Computed values

Task: estimate the HISS result for MoN$_2$F$_4$ (P$\bar{1}$).
Answer: calculated energy gap 3.37 eV